At the TASK level, a near-interface O vacancy with 2 N substituted for 2 O beside it, for amorphous HfO2 on amorphous In3GaZn2O8 (at a depth of 0.5 Å in amorphous In3GaZn2O8 from interface 1) (remark: one site in one model; a metastable level in HSE06; the glass itself may hold the carrier; the defect moves or rebonds away from this site; a nearby site is lower; a lower state of another sort isn't counted; includes a wider rearrangement of the stack; the same calculation in HSE06 missed its lab check) shows an E(+4/+3) − E_V, with E_V of amorphous In3GaZn2O8 of 1.46 eV.